optPBE-vdW gives rhombohedral cadmium iron sulfide Cd25Fe2S27 (R3m) (far configuration) (remark: doubtful: the moment doesn't fit the electron count, so bands are partly filled on this k-mesh) a net spin moment of the cell of 8.751 μB and a largest spin moment on one atom of 3.495 μB. PET-OMat-S (machine-learned potential) gives neutral antimony on the phosphorus site (site 4 of 6) in rhombohedral Ga3Al4P6Sb (R3m) (supercell size: 42 atoms, reference: pure elements) a formation energy of 0.93 eV. optPBE-vdW gives the (10-11) facet of trigonal intermetallic Ba3Sr2In4 (P-3m1) (t_film = 18.4 Å) a work function of 2.62 eV. HSE predicts that the (100) facet of monoclinic strontium calcium sulfide SrCa4S5 (C2/m) (t_film = 17.5 Å) has an electron affinity of 2.77 eV. HSE predicts that the (100) facet of tetragonal intermetallic V8Cr (I4/mmm) (t_film = 4.4 Å) has a work function of 3.79 eV. GGA-PBEsol predicts that the (100) facet of tetragonal beryllium cadmium tin arsenide BeCdSn2As4 (I-4) (t_film = 5.8 Å) has a surface energy of 0.69 J/m². GGA-PBEsol gives neutral interstitial zirconium in trigonal potassium zirconium niobium oxide K3ZrNb2O9 (P-3m1) (30-atom host supercell) a density of states within about 0.4 eV of the Fermi level of 0.226 states/eV per atom. r²SCAN gives the (100) facet of anti-ThCr2Si2-type Gd2BiO2 (t_film = 5.8 Å) (remark: doubtful) a spin polarisation near the Fermi level of 23.91 %. PET-OMat-S (machine-learned potential) gives orthorhombic rhodium zinc boride Rh2ZnB (Cmcm) a bulk modulus of 195 GPa. GGA-PBEsol predicts that rhombohedral intermetallic Mg3Bi2 (R-3c) has a lowest optical phonon at the zone centre (negative if imaginary) of 33.97 cm⁻¹. AM05 gives bromine on the oxygen site (site 5 of 5) in orthorhombic barium titanium oxide BaTiO3 (C2221) (1-in-18 replacement) (remark: doubtful: it includes the strain energy of another functional's geometry) a substitution energy of 4.11 eV. HSE gives LiSrMgSiN3 (C2/m) a hole mass (harmonic mean over directions) of 1.652 m_e.